DFT results

Crystal  Symmetry  System  Method  Remark  Hole eff. mass (directional harmonic avg.) [m_e]
cubic perovskite SrTiO₃  -  at 20 GPa  GGA-PBEsol  doubtful  1.041
rhombohedral lithium tantalum niobium oxide Li₂TaNbO₆  R3̄  +4.5% [112̄0]/[11̄00] shear strain  GGA-PBE  doubtful  1.706